Q: What does transition-state theory on r2SCAN+rVV10 (no better than guessing on published processes) give for the initial uptake of GeH4 with no inhibitor on bare Ge(100), with buckled dimers (p(2×2)) versus amorphous SiO2 with 4.1 OH per nm² (precursor at 10 Pa) (remark: this method missed its lab check on sticking probabilities; first steps on ideal surfaces, not a film's selectivity; one patch of a glass that a learned potential made; the limits are for a further step that takes 1 s or no time; the reference surface relaxed to a lower form; the slab has a lower form; this approach missed its lab check on selectivity; uptake on bare Ge may be too low)?
A: The lower bound on log10 of the uptake rate on bare germanium relative to SiO₂ at 500 °C is 6.7, the lower bound on log10 of the uptake rate on bare germanium relative to SiO₂ at 600 °C is 4.6, the upper limit of the log10 uptake rate ratio, bare Ge vs. SiO₂, at 500 °C is 8.3 and the upper limit of the log10 uptake rate ratio, bare Ge vs. SiO₂, at 600 °C is 7.5.